DFT results

short-circuited SrVO3(001)/wurtzite AlN(0001)/SrVO3(001) capacitor with VO2-terminated electrodes, 8-cation-layer film, SrVO3 (cubic perovskite) strained to the film lattice, abrupt monodomain model
functional: RPBE on r2SCAN+rVV10 geometries
remark: the same calculation in HSE06 missed its lab check; an electrode reconstructed; sensitive to spin
electron barrier Φ_e at the interface with negative bound polarization charge: 3.04 eV
Φ_n (P pointing toward the interface): 1.48 eV
p-type SBH (polarization away from the interface): 1.25 eV
p-type Schottky barrier with polarisation pointing towards the interface: 2.82 eV